[PBEsol] Al2 Pd1 Zr2 [P4/mbm], (100) surface plane, 16.2 Å thick: E_surf = 2.01 J m-2
[PBEsol] Mg2 Se4 Te1 Zn3 [Cm]: cell volume per atom = 25.0 Å^3/atom
[HSE06] Cd2 Mg2 S3 Se1 [Cm], (010) surface plane, 8.2 Å thick: theoretical bandgap = 3.27 eV
[HSE06] Al2 C1 Ti6 [Fm-3m], (111) surface plane, 14.1 Å thick: total magnetic moment per atom = 0.45 μB per atom
[PBEsol] Cu1 Sb1 Yb1 [P6₃mc], (11-20) surface plane, 8.9 Å thick: mean nearest-neighbor separation = 2.682 Å, z_max − z_min of the slab's atomic positions = 6.894 Å, minimum nearest-neighbour distance = 2.605 Å
[r2SCAN+SOC] Nb5 Ta2 [C2/m], substitutional titanium impurity at the niobium site (next to 9 Nb and 5 Ta), 1 out of 20: average DOS within approximately ±0.4 eV of the Fermi level = 1.306 states/eV per atom
[PBEsol] Hf1 Nb2 Si2 [P4/mbm], (101) surface plane, 10.8 Å thick: average DOS within approximately ±0.2 eV of the Fermi level = 0.567 states/eV per atom
[r2SCAN] Nb2W3Mo2 [R-3m]: average DOS within approximately ±0.4 eV of the Fermi level = 0.444 states/eV per atom
[HSE06] Au1 Cu1 Si2 Sr1 [I-4m2], substitutional nickel impurity at the copper site, 1 out of 5 (remark: doubtful: it includes the strain energy of another functional's geometry): substitutional energy = -0.21 eV
[r2SCAN] Nb4Mo [I4/m], (110) surface, 10.3 Å film: mean nearest-neighbor separation = 2.711 Å, z_max − z_min of the slab's atomic positions = 8.843 Å, minimum nearest-neighbour distance = 2.585 Å
[PBEsol] Co2 Fe1 Ni4 Pt1 [P4mm], neutral platinum antisite on the nickel site (next to 4 Co, 4 Ni and 4 Pt), calculated in a cell of 32 atoms: average DOS within approximately ±0.4 eV of the Fermi level = 1.090 states/eV per atom, spin polarisation near the Fermi level = -45.10 %, cell spin magnetic moment = 34.91 μB, max. atomic spin moment ms = 2.732 μB
[PET-OMat-S (machine-learned potential)] matlockite-type GdOCl, substitutional sulfur impurity at the chlorine site, 1 out of 8: substitutional energy = 2.62 eV
[r2SCAN+D3(BJ)] Nb1 S3 Se5 W3 [Cm], neutral vacant tungsten site (site 1 of 3), calculated in a cell of 24 atoms (remark: doubtful: the cell, or its vacuum, may be too small for this result): average displacement of first-nearest-neighbor atoms away from the defect site = 0.027 Å, largest atomic shift in the host crystal = 0.438 Å
[HSE06] C1 N3 Ti2 V2 [R-3m], (11-20) surface plane, 7.4 Å thick: workfunction = 3.39 eV
[r2SCAN+SOC] Sr2Au [I4/mcm], Li substituting for Au, 1 in 8: average DOS within approximately ±0.4 eV of the Fermi level = 0.760 states/eV per atom
[PBEsol] Ag1 In2 Na1 Te4 [I-42m]: formation energy from the elements = -0.34 eV per atom